| Compound | System | Functional | Remark | Log10 of the reaction probability per collision (250 °C) |
|---|---|---|---|---|
| clean TiN(100) surface | reaction [C4H9S]* + GaMe3 → Me* + [C4H9S]GaMe2 (GaMe3 = trimethylgallium) at a full inhibitor layer of butanethiol (bound by BuSH → C4H9S* + ½ H2; 5.6 per nm²), 10 Pa gas pressure, 1.78 nm² cell | transition-state theory on optB88-vdW//r2SCAN+rVV10 | not checked against measurements; from a constrained structure, not a true saddle; the products lie above the transition state; the reference layer relaxed to a lower form; the top may be a constrained point on the way into the layer; with estimated vibrations | -22.0 |